{"formula": "wolframite-type nickel(II) molybdate", "case": "(001) plane strained biaxially by -3%, remaining dimensions unchanged", "xc": "MACE-MPA-0+D3(BJ) (machine-learned potential)", "remark": "not the ground state", "frequency of the lowest Γ-point optical mode (negative values denote imaginary frequencies) [cm^-1]": 112.4}
{"formula": "Al₂BP₃", "sg": "I4̄m2, tetragonal", "xc": "PBEsol+D3(BJ)", "V/N [Å³/atom]": 16.9}